Calculated properties

- Ba₃H₃O (space group P3̄1m, trigonal): r2SCAN+rVV10 site magnetic moment (max.) 0.04 Bohr magnetons, μ_0M_s 0.07 T, modulus of the electron spin polarization P(EF) 100 %, energy of the lowest non-ferromagnetic order relative to the ferromagnetic state 53.3 meV per magnetic atom